Calculated properties

Pb8BaLi4 (I4/mmm, no. 139) | Meep, on r²SCAN | ER of the wire-grid polarizer (WGP) at 365 nm: 25.7 dB | WGP transmittance at 365 nm: 72 %
Ba3Cu2O5 (Immm) | DFT (r2SCAN) | mean atomic volume: 16 Å^3/atom